wurtzite aluminum nitride in #186, V_N–Ge_Al center, charge -1, spin 1/2, about Cs symmetry, nucleus: Al with 3 N at 1.92 to 1.96 Å, 2.77 Å from the atom with the most spin, mean of 2 alike / r2SCAN on HSE06 geometries (remark: this charge is never the stable one) / ²⁷Al CQ 5.64 MHz / Voronoi atomic spin population ρ 0.171 electrons